First-principles data

Formula & Space group & System & Method & Remark & Result & experiment \\
\hline
Ta5Pb2C3 & R-3m & in the unit cell of Ta5Al2C3 & DFT-PBEsol & - & electronic density of states near the Fermi level (within about 0.2 eV) 0.388 states/eV per atom & - \\
Fe3GaN & Cmcm & (001) in-plane biaxial strain of +0.5% & DFT-r2SCAN & - & electronic density of states near the Fermi level (within about 0.2 eV) 0.690 states/eV per atom; spin polarisation of the electronic states near the Fermi level -35.70 %; maximum spin magnetic moment on a single atom 2.386 μB; E_strained − E_unstrained 0.429 meV per atom; direction-averaged in-plane stress σip (positive for tension) 1.121 GPa & - \\
In2PbC & P63/mmc & in the unit cell of In2SnC & BEEF-vdW & - & electronic density of states near the Fermi level (within about 0.2 eV) 0.315 states/eV per atom & - \\
Nb4W2Mo3 & P-3m1 & - & rSCAN & - & electronic density of states near the Fermi level (within about 0.2 eV) 0.545 states/eV per atom & - \\
NiFe & Pm-3m & - & WC & - & electronic density of states near the Fermi level (within about 0.2 eV) 1.572 states/eV per atom; mean carrier speed at the Fermi energy 2.643 10⁵ m/s; spin polarisation of the electronic states near the Fermi level -78.07 %; maximum spin magnetic moment on a single atom 2.727 μB & Fe0.5Ni0.5 (alloy, Fm-3m): ordered moment = 2.6 μB (for Fe, neutron diffraction and magnetometry) \\
HfRh & P4/mmm & on the lattice of NbRh & DFT-PBEsol & - & electronic density of states near the Fermi level (within about 0.2 eV) 0.846 states/eV per atom; mean carrier speed at the Fermi energy 6.146 10⁵ m/s & - \\
MnIr2Al & P4/mmm & - & DFT (LDA) & - & electronic density of states near the Fermi level (within about 0.2 eV) 0.482 states/eV per atom; mean carrier speed at the Fermi energy 2.898 10⁵ m/s; spin polarisation of the electronic states near the Fermi level 74.52 %; maximum spin magnetic moment on a single atom 3.270 μB & - \\
In3Au2Sb3P2 & C2/m & - & MGGAC & - & electronic density of states near the Fermi level (within about 0.2 eV) 0.401 states/eV per atom & - \\
ZrNiSi3 & Cmmm & pressurized to 12 GPa & DFT (LDA) & - & electronic density of states near the Fermi level (within about 0.2 eV) 0.202 states/eV per atom & - \\
Zr4Pd5In & P4/mmm & +2% [110] uniaxial strain, lateral dimensions fixed & DFT-PBEsol & - & electronic density of states near the Fermi level (within about 0.2 eV) 0.919 states/eV per atom; E_strained − E_unstrained 4.059 meV per atom; uniaxial stress (tension positive) 3.638 GPa & - \\
Ag3Zn & Fm-3m & - & DFT-HSE06 & - & electronic density of states near the Fermi level (within about 0.2 eV) 0.237 states/eV per atom; mean carrier speed at the Fermi energy 15.79 10⁵ m/s & - \\
TiTa2SiC4 & R3m & - & DFT-r2SCAN & - & electronic density of states near the Fermi level (within about 0.2 eV) 0.212 states/eV per atom & - \\
PdIn & Pm-3m & +3.6% biaxial strain in the (110) plane & optB86b-vdW & - & electronic density of states near the Fermi level (within about 0.2 eV) 0.373 states/eV per atom; E_strained − E_unstrained 18.34 meV per atom; direction-averaged in-plane stress σip (positive for tension) 4.274 GPa & - \\
Ga2AsTe & P63/mmc & - & PBEsol+SOC & doubtful & electronic density of states near the Fermi level (within about 0.2 eV) 0.397 states/eV per atom & - \\
CaCoZn3 & Pm-3m & pressurized to 15 GPa & PBEsol+U+SOC & - & electronic density of states near the Fermi level (within about 0.2 eV) 0.398 states/eV per atom & - \\
Ta7Ni & I4/mmm & pressurized to 4.5 GPa & optB88-vdW & - & electronic density of states near the Fermi level (within about 0.2 eV) 0.733 states/eV per atom & - \\
Y5CSe4 & I4/m & - & WC & - & electronic density of states near the Fermi level (within about 0.2 eV) 0.450 states/eV per atom & - \\
LaRuPbSi & P21/m & - & mTASK & - & electronic density of states near the Fermi level (within about 0.2 eV) 0.339 states/eV per atom & - \\
MnRh & Pm-3m & - & DFT-HSE06 & - & electronic density of states near the Fermi level (within about 0.2 eV) 0.661 states/eV per atom; spin polarisation of the electronic states near the Fermi level 46.57 %; maximum spin magnetic moment on a single atom 4.192 μB & MnRh (tetragonal CuAu (L1_0) type, P4/mmm): ordered moment = 2.3 μB (for Mn, 77 K, neutron diffraction) \\
AuCu2Mg & I-4m2 & - & DFT (LDA) & - & electronic density of states near the Fermi level (within about 0.2 eV) 0.302 states/eV per atom; mean carrier speed at the Fermi energy 10.83 10⁵ m/s & - \\
TaRu3 & I4/mmm & on the lattice of TaAl3 & WC & - & electronic density of states near the Fermi level (within about 0.2 eV) 1.260 states/eV per atom; mean carrier speed at the Fermi energy 3.610 10⁵ m/s & - \\
SnTe2 & I4/mcm & in the unit cell of PbTe2 & WC & - & electronic density of states near the Fermi level (within about 0.2 eV) 0.222 states/eV per atom & - \\
Pt7Pd & Fm-3m & (001) in-plane biaxial strain of +2.25% & WC & - & electronic density of states near the Fermi level (within about 0.2 eV) 1.923 states/eV per atom & - \\
LiMn2Rh3 & P4/mmm & - & DFT-r2SCAN & - & electronic density of states near the Fermi level (within about 0.2 eV) 0.904 states/eV per atom; spin polarisation of the electronic states near the Fermi level 60.42 %; maximum spin magnetic moment on a single atom 3.668 μB & - \\
FeNi2Au & R-3m & - & optPBE-vdW & - & electronic density of states near the Fermi level (within about 0.2 eV) 0.969 states/eV per atom; mean carrier speed at the Fermi energy 3.450 10⁵ m/s; spin polarisation of the electronic states near the Fermi level -65.47 %; maximum spin magnetic moment on a single atom 2.766 μB & - \\
LaPd3B & Pm-3m & - & PBEsol+SOC & - & electronic density of states near the Fermi level (within about 0.2 eV) 0.840 states/eV per atom & - \\
Co6PtNi & C2/m & +2.4% [100] uniaxial strain, lateral dimensions fixed & DFT-r2SCAN & - & electronic density of states near the Fermi level (within about 0.2 eV) 0.797 states/eV per atom; spin polarisation of the electronic states near the Fermi level -67.00 %; maximum spin magnetic moment on a single atom 2.034 μB & - \\
Cu3Ag & Pmm2 & - & HISS & - & electronic density of states near the Fermi level (within about 0.2 eV) 0.220 states/eV per atom & - \\
Fe7Ni2 & P-3m1 & - & DFT (LDA) & - & electronic density of states near the Fermi level (within about 0.2 eV) 1.327 states/eV per atom; spin polarisation of the electronic states near the Fermi level -47.70 %; maximum spin magnetic moment on a single atom 2.497 μB & - \\
ZrPt6Cu & P4/mmm & pressurized to 16 GPa & HSE12s & - & electronic density of states near the Fermi level (within about 0.2 eV) 0.580 states/eV per atom & - \\
CsZrI3 & P63/mmc & in the unit cell of CsTiI3 & DFT-HSE06 & - & electronic density of states near the Fermi level (within about 0.2 eV) 0.360 states/eV per atom & - \\
Hf4Zr2FeAs2 & Amm2 & -1% uniaxial strain along [010] & DFT (LDA) & - & electronic density of states near the Fermi level (within about 0.2 eV) 0.917 states/eV per atom & - \\